Compound, Symmetry, Method, Result
InAl3N4, R3m, PET-OMAD-S (machine-learned potential), VRH shear modulus G 91.61 GPa; E_Hill 233.9 GPa; elastic constant C11 313.7 GPa; elastic constant C12 110.5 GPa; elastic constant C13 84.66 GPa; elastic constant C33 388.6 GPa
Li4Rb3KTe4, P-1, PBEsol+D4, VRH shear modulus G 11.93 GPa; E_Hill 30.14 GPa; Γ-point frequency of the computational cell's topmost phonon branch 329.7 1/cm; energy relative to the I4mm ordering -0.305 meV atom⁻¹; ν (Hill average) 0.264; longitudinal wave velocity of the polycrystalline aggregate 3.112 km/s